formula & symmetry & case & theory & remark & result & expt. \\
\hline
tetragonal CaLaYZn & I4/mmm, #139 & - & PET-OMat-S (machine-learned potential) & - & mean atomic volume 32.0 Å^3/atom & - \\
tetragonal AgLaSi & I41md, #109 & fixed LaZnSi cell & TASK & - & near-Fermi-level density of states (DOS, window half-width ≈ 0.2 eV) 0.503 states/eV per atom & - \\
triclinic Cl6PdS2 & P-1, #2 & pressure: 3 GPa & HSE06+D3 & - & theoretical lowest direct bandgap 2.878 eV & - \\
cubic Ag4AlTa & F-43m, #216 & - & HISS & - & min. optical phonon freq. at Γ (imag. as negative) -67.18 cm-1 & - \\
orthorhombic Al2GaInSb4 & Amm2, #38 & - & DFT (PBEsol) & - & mean atomic volume 30.4 Å^3/atom & - \\
orthorhombic AlMn3Si2 & Cmmm, #65 & fixed Mn3Ga2Al cell & PET-OMat-S (machine-learned potential) & - & min. optical phonon freq. at Γ (imag. as negative) 177.4 cm-1 & - \\
rhombohedral AgLaMgPd & R3m, #160 & - & r²SCAN+D3(BJ) & - & mean atomic volume 22.4 Å^3/atom & - \\
orthorhombic MoSi2Ta & Pmm2, #25 & - & PET-MAD-S 1.6 (machine-learned potential) & doubtful: it relaxed to a cell whose proportions differ from the given one's by over 8%; without LO-TO splitting & top zone-centre optical mode 412 cm-1 & - \\
monoclinic ordered Pt3Si0.5Ge1.5 & C2/m, #12 & uniaxial strain ε = +0.8% along [100] & DFT (PBEsol) & - & mean atomic volume 15.7 Å^3/atom & - \\
orthorhombic Al2In2NP3 & Amm2, #38 & ε_biax = -4.5% in the (001) plane, all other strains zero & PBEsol+D3(BJ) & - & strain energy per atom 55.02 meV per atom; average in-plane stress (tensile positive) -11.08 GPa & - \\
stannite Cu2HgSnSe4 & I-42m & +1.5% uniaxial strain along [110], other dimensions held & DFT (PBEsol) & - & strain energy per atom 1.645 meV per atom; uniaxial stress σ (positive in tension) 1.435 GPa & - \\
Mg2Zn2S3Te & P3m1 & at 2 GPa & HSE06 hybrid DFT & - & min. optical phonon freq. at Γ (imag. as negative) 37.65 cm-1 & - \\
orthorhombic OsP4 & C2221, #20 & - & DFT-LDA & - & mean atomic volume 15.3 Å^3/atom & - \\
AgLiIn2Se4 & I-4 & on the lattice of NaLiIn2Se4 & HSE06 hybrid DFT & - & theoretical lowest direct bandgap 1.646 eV & - \\
cubic Ga3Y & Pm-3m, #221 & fixed YAl3 cell & DFT (PBEsol) & - & near-Fermi-level density of states (DOS, window half-width ≈ 0.2 eV) 0.401 states/eV per atom; average band velocity magnitude at E_F 7.724 10⁵ m/s & - \\
rhombohedral Mg3Te7Zn4 & R3m, #160 & - & r2SCAN meta-GGA & - & ΔH_f -0.76 eV atom⁻¹ & - \\
rhombohedral CdPb3Se2Te2 & R3m, #160 & - & DFT (PBEsol) & doubtful & ε_∞ (isotropic average) 9.358; static refractive index n(0) averaged over directions 3.059 & - \\
TiSiC2 & R3m & +1% biaxial strain in the (0001) plane & HSE06 hybrid DFT & - & theoretical lowest direct bandgap 1.949 eV; strain energy per atom 3.082 meV per atom; average in-plane stress (tensile positive) 4.189 GPa & - \\
MgHgZn2O4 & Pmm2 & - & DFT (PBEsol) & - & min. optical phonon freq. at Γ (imag. as negative) 32.11 cm-1 & - \\
cubic AlHf2Ti & Fm-3m, #225 & - & PBEsol+SOC & - & near-Fermi-level density of states (DOS, window half-width ≈ 0.2 eV) 1.236 states/eV per atom; maximum site-projected spin moment 0.938 μ_B; maximum absolute local orbital moment 0.053 μ_B & - \\
monoclinic AlBN2 & Cm, #8 & ε_biax = +0.5% in the (100) plane & rev-vdW-DF2 & - & mean atomic volume 9.1 Å^3/atom & - \\
monoclinic As4Ba3In2 & C2/c, #15 & - & MACE-MPA-0+D3(BJ) (machine-learned potential) & - & K_0 42 GPa & - \\
AlB2-type B2Sc & P6/mmm, #191 & ε_biax = -1.6% in the (0001) plane & HSE06 hybrid DFT & - & theoretical band gap E_g 0.00 eV & unstrained B2Sc (P6/mmm): band gap 0 eV (a metal, no gap) \\
cubic S2Ti & - & - & DFT (PBEsol) & without LO-TO splitting & top zone-centre optical mode 379 cm-1 & - \\
monoclinic Mg3S2Se2Zn & C2, #5 & - & r2SCAN meta-GGA & - & mass per unit volume 3.174 g/cm³; nearest-neighbor distance averaged over all atoms 2.422 angstrom; a-axis lattice constant 12.77 angstrom; cell length b 5.744 angstrom; lattice parameter c 5.738 angstrom; interaxial angle β in the conventional cell 116.4 ° & - \\
cubic CoSSb & P213, #198 & - & r2SCAN meta-GGA & without LO-TO splitting & top zone-centre optical mode 355 cm-1 & - \\
CsHF & C2/m & - & r2SCAN meta-GGA & - & ε_s 5.6 & - \\
Nb2Ru & P-3m1 & at 2 GPa & HSE06 hybrid DFT & - & near-Fermi-level density of states (DOS, window half-width ≈ 0.2 eV) 0.317 states/eV per atom & - \\
tetragonal Ba4CuZn & P4/mmm, #123 & - & HSE06 hybrid DFT & - & near-Fermi-level density of states (DOS, window half-width ≈ 0.2 eV) 1.041 states/eV per atom; arithmetic mean of the Voigt and Reuss shear moduli 9.78 GPa; Young's modulus (Voigt–Reuss–Hill average) 23.92 GPa; c11 34.35 GPa; c12 4.32 GPa; c13 5.88 GPa & - \\
monoclinic Cu2Ga2MgS5 & Cm, #8 & - & DFT (PBEsol) & - & effective mass of electrons 0.15 m_e & - \\
tetragonal BiCuOTe & P4/nmm, #129 & uniaxial strain ε = -0.75% along [100] & HSEsol+SOC & - & theoretical band gap E_g 0.26 eV & unstrained BiCuOTe (P4/nmm): optical gap 0.4 eV (optical absorption) \\
rhombohedral S2SeZn3 & R3m, #160 & ε_biax = +4.5% in the (0001) plane & Stillinger-Weber (force field) & - & strain energy per atom 34.70 meV per atom; average in-plane stress (tensile positive) 5.908 GPa & - \\